1. HfZrO4 in Pc, Sr on Hf's site next to Y on Zr's site, an ordered alloy: r2SCAN complex binding energy (Sr(Hf)⁰ + Y(Zr)⁻ → (Sr(Hf)–Y(Zr))⁻, positive if bound) 0.09 eV, complex binding energy (Sr(Hf)²⁻ + Y(Zr)⁻ → (Sr(Hf)–Y(Zr))³⁻, positive if bound) -0.26 eV
2. Li3NaSiO4 in No. 88, magnesium-for-lithium substitution, Wyckoff position 16f (0.03, 0.09, 0.56), at the chemical potential limit most favorable to the defect: r2SCAN with HSE06 band edges (remark: further charges may be stable) formation energy E_f of the defect with charge +1 for a Fermi level at the top of the valence band -3.73 eV
3. Ca2BiGaO6 in P21/c, O vacancy, site 4e at 0.26 0.7 0.05: r2SCAN with HSE06 band edges (remark: further charges may be stable) ε(2+/+) − Ev 1.85 eV, Ec − ε(2+/+) 0.89 eV, ε(+/0) − Ev 1.98 eV, Ec − ε(+/0) 0.76 eV
4. GaVO4 in I-4, (100) surface, ending in O over O and GaV: r2SCAN filled surface-state position with respect to the VB maximum 0.42 eV, isotropic part of the surface stress tensor (positive for tension) -0.1 N/m